wurtzite ZnO (space group P63mc), Ag on Zn's site, charge -1; DFT (r2SCAN) (remark: rough, as an atom is too loosely held to be harmonic); k_stretch(Ag–O) for the nearest O 3.2 eV/Å²; bond-stretching force constant between silver and each of its 2nd to 4th closest oxygen atoms 3.3 eV/Å²